Compound & Symmetry & Functional & Mean atomic volume [Å^3/atom] \\
\hline
In5Pb & Cmmm & DFT-r2SCAN & 27 \\
Si31O60(AsO4) & C2 & DFT-r2SCAN & 14 \\